| Formula | Symmetry | System | observed | Theory | Result |
|---|---|---|---|---|---|
| ZrTiSi4 | P2/c | - | - | r2SCAN | a-axis length 4.913 Å; cell parameter along the b axis 8.747 Å; c 4.914 Å; mass density 4.536 g/cm^3; mean nearest-neighbour distance 2.567 Å; angle between the a and c axes of the conventional cell 119.3 deg |
| TaNbN2 | P-6m2 | S substituting for N, 1 in 24 | - | r2SCAN | a-axis length 2.976 Å; c 5.655 Å; average distance from the dopant site to its 6 nearest neighbors 2.349 Å; relative variation of the volume per atom 2.053 % |
| CdZn₃S₄ | P3m1 | - | - | PBE | a-axis length 3.924 Å; c 12.95 Å |
| TiSi | Pnma | Zn substituting for Si, under +2.4% of biaxial strain in the (100) plane, 6.25% Zn | - | PBE | a-axis length 6.418 Å; cell parameter along the b axis 3.738 Å; c 5.131 Å; average distance from the dopant site to its 9 nearest neighbors 2.646 Å; relative variation of the volume per atom 0.297 % |
| SrPtZnGa | R3m | - | - | PBEsol | a-axis length 4.370 Å; c 16.06 Å; mass density 7.834 g/cm^3; mean nearest-neighbour distance 2.691 Å; minimum interatomic distance 2.524 Å |
| Zn₂SeTe | R3m | bismuth-on-selenium substitution, substituted fraction x = 1/7 | - | r2SCAN | a-axis length 4.196 Å; c 20.53 Å; average distance from the dopant site to its 4 nearest neighbors 2.651 Å; relative variation of the volume per atom 1.885 % |
| WSiC₂ | P3m1 | - | - | r2SCAN | a-axis length 3.093 Å; c 11.11 Å |
| In₂AlP₂As | P3m1 | germanium-on-aluminum substitution, substituted fraction x = 1/4 | - | PBE | a-axis length 4.179 Å; c 10.16 Å; average distance from the dopant site to its 4 nearest neighbors 2.527 Å; relative variation of the volume per atom 1.074 % |
| NbMoCN | P3m1 | phosphorus-on-carbon substitution, substituted fraction x = 1/9 | - | PBEsol | a-axis length 2.924 Å; c 5.790 Å; average distance from the dopant site to its 6 nearest neighbors 2.347 Å; relative variation of the volume per atom 2.237 % |
| B2 nickel monoaluminide | - | - | a = 2.88 Å (CsCl type, 298 K), density 5.86 g/cm³ | PBEsol | a-axis length 2.863 Å; mass density 6.063 g/cm^3; mean nearest-neighbour distance 2.479 Å; minimum interatomic distance 2.479 Å |
| Ga₅PAs₄ | Cm | antimony-on-arsenic substitution (site 3 of 4), substituted fraction x = 1/12 | - | PBEsol | a-axis length 6.917 Å; cell parameter along the b axis 3.995 Å; c 16.45 Å; average distance from the dopant site to its 4 nearest neighbors 2.583 Å; relative variation of the volume per atom 1.694 % |
| 4H-tin(IV) sulfide | - | - | a = 3.645 Å (4H); SnS2 (hexagonal, P-3m1): density 4.5 g/cm³ | PBE+D3(BJ) | a-axis length 3.672 Å; c 11.63 Å; mass density 4.469 g/cm^3; mean nearest-neighbour distance 2.586 Å; average interlayer spacing 5.817 Å |